DFT results

- gaseous AcOH, name: acetic acid: PBE0-D3(BJ)//ωB97X-D3(BJ) first vertical ionization energy 10.65 eV, adiabatic ionization energy 10.31 eV
- gaseous WF4, name: tungsten tetrafluoride: CCSD(T)//ωB97X-D3(BJ) (remark: not checked against measurements) first vertical ionization energy 10.00 eV, adiabatic ionization energy 9.10 eV, EA (vertical) 1.40 eV, adiabatic electron affinity (AEA) 2.05 eV, anion vertical detachment energy 2.48 eV
- gaseous P(O)H2, name: dihydridooxophosphorus: ωB97M-V//ωB97X-D3(BJ) (remark: not checked against measurements) first vertical ionization energy 9.75 eV, adiabatic ionization energy 8.89 eV, EA (vertical) 1.40 eV, adiabatic electron affinity (AEA) 1.88 eV, anion vertical detachment energy 2.14 eV
- gaseous InEt(hmds), name: (bis(trimethylsilyl)amido)(ethyl)indium: r2SCAN-D4//ωB97X-D3(BJ) (remark: not checked against measurements) first vertical ionization energy 6.61 eV, adiabatic ionization energy 5.65 eV, EA (vertical) 1.13 eV, adiabatic electron affinity (AEA) 1.78 eV, anion vertical detachment energy 2.10 eV
- gaseous SbH(NHMe)2, name: hydridobis(methylamido)antimony: ωB97M-V//ωB97X-D3(BJ) (remark: not checked against measurements) first vertical ionization energy 8.29 eV, adiabatic ionization energy 7.72 eV
- gaseous AlMe2(tBu), name: (tert-butyl)dimethylaluminium: CCSD(T)//ωB97X-D3(BJ) first vertical ionization energy 8.63 eV, adiabatic ionization energy 7.78 eV
- gaseous Au(PH3), name: (phosphine)gold: r2SCAN-D4//ωB97X-D3(BJ) (remark: not checked against measurements) first vertical ionization energy 6.91 eV, adiabatic ionization energy 6.72 eV, EA (vertical) 0.75 eV, adiabatic electron affinity (AEA) 1.40 eV, anion vertical detachment energy 2.33 eV
- gaseous HfH, name: hafnium monohydride: CCSD(T)//ωB97X-D3(BJ) (remark: not checked against measurements; includes a large, rough spin-orbit shift) first vertical ionization energy 6.91 eV, adiabatic ionization energy 6.86 eV